DFT results

We ran PBEsol on a neutral Sb antisite on the S site in a sheet of Ge1 S1 Sb2 Te3 (28-atom cell) and found that its height difference Δz between the highest and lowest atoms is 10.76 Å, its mean radial shift ⟨Δr⟩ of the defect's first neighbours (negative if inward) is 0.106 Å and its largest atomic shift in the host crystal is 0.282 Å.

We ran PBEsol on Al on the Ge site in Ge1 Si1 Ta1 Ti1 in Pmm2 (25% Al) and found that its mean density of states in a window of roughly ±0.4 eV centred on E_F is 0.512 states/eV per atom.